Compound & Symmetry & System & Method & Remark & Result \\
\hline
the gas-phase dissociation AsCl2(OEt)⁺ → AsCl(OEt)⁺ + Cl & - & - & ωB97M-V//ωB97X-D3(BJ) & not checked against measurements; the ion is at best metastable & E$_{diss}$ at 0 K 1.14 eV \\
gaseous Hf(NMe2) & - & name: (dimethylamido)hafnium & binary-encounter-Bethe (BEB) theory on Hartree-Fock orbitals with an ωB97M-V threshold & not checked against measurements; Hartree-Fock's electronic state may differ from DFT's & maximum total EI cross section 14.1 Å²; electron energy E$_{max}$ at peak ionization cross section 60 eV \\
interstitial H in amorphous In-Ga-Sn-Zn oxide (In:Ga:Sn:Zn = 2:1:1:2) & - & charge +1, as a hydroxyl whose O is bonded to In at 2.17 Å, In at 2.19 Å, with the next O 1.97 Å from H & r2SCAN & a learned potential made the glass; this method's wavenumbers just missed their lab check & O-H stretching frequency in the harmonic approximation 3618 cm^-1; bond length d(O-H) 0.971 Å; net atomic charge of H from Bader analysis 0.58 e \\
amorphous SiO$_{2}$ with 4.1 OH per 100 Å² of surface & - & reaction O-H* + HfCp(NMe2)3 → O-Hf(C5H5)(NMe2)2* + HNMe2 (HfCp(NMe2)3 = (cyclopentadienyl)tris(dimethylamido)hafnium) at a full inhibitor layer of 2,2,6,6-tetramethyl-3,5-heptanedione (enol) (bound by Hthd + OH* → C11H19O2* + H2O; 1.4 per nm²), less one molecule per cell,, 1.45 nm² cell & optB88-vdW//r2SCAN+rVV10 & not checked against measurements; one patch of a glass that a learned potential made; the slab has a lower form & final-state energy with products adsorbed, relative to reactants at infinite separation -2.04 eV; overall reaction energy, separated reactants to separated products -1.76 eV \\
silver cluster (n = 3) on a bare TaC(100) substrate & - & unreacted with the surface & PBEsol & the same calculation in r2SCAN+rVV10 missed its lab check & energy of the heaped or upright form less the flat-lying form 0.32 eV \\
uncovered W(100) substrate & - & one impact of a neutral 15 eV He atom, incident along the normal, on a line that passes 1.16 Å from W at the top and 1.63 Å from W at the top, slab at 0 K, at the moment of the greatest force on the projectile & r2SCAN molecular dynamics & one trajectory, not a mean & F$_{net}$ on the projectile 24.6 eV/Å; distance between the projectile and the nearest W atom 1.23 Å; signed depth of the projectile from the uppermost host atom (positive downward) 0.57 Å; projectile kinetic energy E$_{k}$ 0.92 eV \\
SiH3I adsorbed on Ni/Si-terminated NiSi(010) (axes b < a < c) & - & - & rev-vdW-DF2 & some starts fell apart, so it may be short-lived & nearest-neighbour Si_ads–Ni_surf distance 2.24 Å; nearest-neighbour H_ads–Ni_surf distance 1.60 Å; nearest-neighbour I_ads–Si_surf distance 2.99 Å; maximum Si-H bond length within the adsorbate 1.73 Å; intra-adsorbate Si–I bond length 2.60 Å \\
(2×1)-reconstructed Si(100) surface with each dimer bearing one H and one OH, the latter always on the same side of the row, and then 2.5 × 10¹⁴ cm⁻² of Cl put in place of OH & - & recoil ejection of Cl from the surface, kick along the outward normal to the Cl atom, which has 1 Cl-Si bond to the surface and lies 0.16 Å below the highest atom, 1.18 nm² cell at 0 K & HSE06 on r2SCAN geometries & the same calculation in r2SCAN missed its lab check on differences between elements' cohesive energies & unrelaxed binding energy of Cl (cost of removal as a neutral atom, all atoms fixed) 4.12 eV \\
a-InGaO (In:Ga = 1:1) & - & In atom (bonded to 6 O; 2.53 Å from the defect) at interstitial H (charge +1; as a hydroxyl; nearest metals Ga at 2.4 Å, Ga at 2.5 Å, In at 2.5 Å, In at 2.6 Å and Ga at 3.1 Å) & r2SCAN & not checked against measurements; a learned potential made the glass; without the cell's charged background, about 0.2 eV higher per unit of positive charge; with the core hole its sign may differ & In 1s binding energy shift without final-state effects, relative to the In average in the defect-free film -0.09 eV; defect-induced initial-state shift in the In 1s binding energy of the same atom 0.20 eV \\
bare Ru(0001) versus β-Si3N4(0001) with 6.0 OH and 6.0 NH per nm² & - & initial uptake of tricarbonyl(trimethylenemethane)ruthenium after the inhibitor (dimethylamino)trimethylsilane (100 Pa; a layer with a one-molecule gap in each cell wherever it stays), precursor at 10 Pa & transition-state theory on r2SCAN+rVV10 (no better than guessing on published processes) & this method missed its lab check on sticking probabilities; first steps on ideal surfaces, not a film's selectivity; the slab has a lower form; this approach missed its lab check on selectivity; uptake on Ru(0001) may be too high; uptake on hydroxylated Si3N4 is rough & log10 of the uptake rate on Ru(0001) over that on hydroxylated Si$_{3}$N$_{4}$ at 150 °C 14.2; log10 of the uptake rate on Ru(0001) over that on hydroxylated Si$_{3}$N$_{4}$ at 250 °C 13.4 \\
bare Mo(110) & - & reaction CF3COOH → C2OF3* + O* + H* (in which further bonds part too), 1.12 nm² cell & r2SCAN+rVV10 & - & Bader charge of the reacting H atom at the transition state 0.14 e \\
amorphous InGaZnO4 of low density (5.24 g/cm³) & - & O atom (bonded to 2 In and 1 Ga; 3.05 Å from the defect) at an O vacancy (charge +2; the missing O was bonded to 2 In and 2 Zn; nearest metals Zn at 2.3 Å, In at 2.5 Å, Zn at 3.1 Å, Ga at 3.3 Å and In at 3.3 Å) & r2SCAN & not checked against measurements; a learned potential made the glass; without the cell's charged background, about 0.2 eV higher per unit of positive charge; with the core hole its sign may differ & O 1s binding energy shift without final-state effects, relative to the O average in the defect-free film 0.18 eV; defect-induced initial-state shift in the O 1s binding energy of the same atom 0.15 eV \\
SrTiO$_{3}$ (strontium titanium oxide) & Pm-3m & cubic perovskite structure, in shear on (110) along [001], other stresses relaxed & r2SCAN & in r2SCAN the structure is unstable, or nearly so, even before it's strained & elastic strain energy per atom at a shear strain of 42% 770.5 meV/atom; elastic strain energy per atom at a shear strain of 45.5% 883.5 meV/atom; elastic strain energy per atom at a shear strain of 49% 996.6 meV/atom; elastic strain energy per atom at a shear strain of 52.5% 1106.0 meV/atom \\
Si$_{2}$N$_{2}$O (disilicon dinitride oxide) & Cmc2$_{1}$ & N-on-O antisite, in its lowest form at each charge & HSE06 & the supercell may bias an open shell's anisotropy; not checked against measurements & formation enthalpy change ΔH$_{f}$ of the defect (q = +1, E$_{F}$ = E$_{VBM}$) at -1.5% hydrostatic volumetric strain 22 meV; formation enthalpy change ΔH$_{f}$ of the defect (q = +1, E$_{F}$ = E$_{VBM}$) at +1.5% hydrostatic volumetric strain -33 meV; change in defect formation energy at -2% biaxial strain in the (001) plane for charge state +1, with the Fermi level at the VBM 11 meV; change in defect formation energy at +2% biaxial strain in the (001) plane for charge state +1, with the Fermi level at the VBM -107 meV; strain-induced shift in formation energy for charge state q = +1 with E$_{F}$ at the valence band maximum, uniaxial stress along [100], ε = -1% -14 meV; strain-induced shift in formation energy for charge state q = +1 with E$_{F}$ at the valence band maximum, uniaxial stress along [100], ε = +1% 10 meV \\
beta-trisilicon tetranitride & - & pair made of a P-for-Si substitution and an interstitial O atom, in its lowest form at each charge & DD-r2SCAN & the pair may not be bound; not checked against measurements & lowest principal elastic dipole moment at charge +1 and E$_{F}$ = E$_{v}$ (positive sign: defect expands the lattice) -2.0 eV; middle eigenvalue of the elastic dipole tensor, charge state +1, E$_{F}$ at the valence band maximum (positive for lattice expansion) 1.7 eV; highest principal component of the elastic dipole tensor, P$_{max}$ (charge state +1, Fermi level at the valence band maximum, positive for expansion of the host) 16.9 eV \\
aqueous cleavage of the Si-Si bond of SiH(NH2)2-SiH3 (a cluster model of silicon-rich nitride) by OH⁻ & - & 3 further explicit waters, etchant at 1 mol/L, associative path & LC-ωPBE-D3(BJ)/SMD//B3LYP-D4 & this method missed its lab check; the change with temperature is unreliable & log10 of the per-bond transition state theory rate in s⁻¹ at 80 °C in 1 M etchant 4.0 \\